DFT results

[DFT-PBE] NaAlSTe in Pmm2, no. 25, Bi on the Te site, 1 in 8: net spin moment of the cell = 0.926 μB, largest spin moment on one atom = 0.644 μB
[DFT-PBE] BeZn3O4 in Cm, no. 8, Cu on the Zn site (site 2 of 3), 16.7% Cu: net spin moment of the cell = 1 μB, largest spin moment on one atom = 0.547 μB